[DFT (r2SCAN)] Cu₃Al (101̄0) surface (P6₃/mmc, no. 194): surface energy γ = 1.4 J m⁻²
[DFT (r2SCAN)] Zn₈TeSe₇ (110) surface (F4̄3m, no. 216): surface energy γ = 0.4 J m⁻²
[DFT (r2SCAN)] Lu₃TaO₇ (021) surface (C222₁, no. 20): surface energy γ = 1.3 J m⁻²
[DFT (r2SCAN)] Nd₃WCr₂B₁₂ (010) surface (Cmmm, no. 65): surface energy γ = 2.4 J m⁻²
[DFT (r2SCAN)] Ge₃SiO₈ (100) surface (P4̄, no. 81) (remark: perhaps lowered by a distortion): surface energy γ = 1.3 J m⁻²
[DFT (r2SCAN)] Cs₆ZnTl₆Ge₆ (0001) surface (R3̄, no. 148): surface energy γ = 0.2 J m⁻²
[r²SCAN+rVV10] CdGa₂SnP₄ (103) surface (I4̄2m, no. 121): surface energy γ = 0.9 J m⁻²
[DFT (r2SCAN)] CaNiCuP₂ (001) surface (P4/nmm, no. 129), non-spin-polarized: surface energy γ = 1.1 J m⁻²
[DFT (r2SCAN)] Ga₃AlN₄ (010) surface (Pm, no. 6): surface energy γ = 2.1 J m⁻²
[DFT (r2SCAN)] Rb₃CuTiS₄ (021) surface (C222₁, no. 20), different surface termination (remark: perhaps lowered by a distortion): surface energy γ = 0.2 J m⁻²
[r²SCAN+rVV10] NiAs-type BeTe (P63/mmc), (10-10) surface (remark: perhaps lowered by a distortion): surface energy γ = 0.3 J m⁻²
[DFT (r2SCAN)] LuB₁₂ (lutetium dodecaboride) (Fm3̄m, no. 225), (331) face: surface energy γ = 2.9 J m⁻²
[r²SCAN+rVV10] Ta₃SeS₈ (100) surface (P2₁/m, no. 11): surface energy γ = 0.2 J m⁻²
[DFT (r2SCAN)] Ga3GeO6 (Ia-3), (110) surface: surface energy γ = 0.0 J m⁻²
[DFT (r2SCAN)] MnGe3O8 (Immm), (013) surface: surface energy γ = 1.4 J m⁻²
[DFT (r2SCAN)] CdB₄N₄ (0001) surface (P6̄m2, no. 187): surface energy γ = 0.0 J m⁻²